Simulation summary

Compound, Symmetry, Method, Result
Al2B3Lu3O12, Ia-3d, hybrid DFT (HSE06), computed band gap 4.95 eV
CsO3P, P-421c, DFT (r2SCAN), bulk modulus 23 GPa
Ag6MgY2, I4/mmm, DFT (r2SCAN), "spin polarisation of the current, negative for the minority spin 0.00 %; lowest plasma frequency of any direction 4.13 eV; highest plasma frequency of any direction 5.03 eV; resistivity times mean free path 16.5 10⁻¹⁶ Ω m²; resistivity times mean free path, along the best axis 15.5 10⁻¹⁶ Ω m²; resistivity times mean free path, along the worst axis 18.7 10⁻¹⁶ Ω m²"
OZr3, P6322, DFT (r2SCAN), magnetic moment 0.00 μB/atom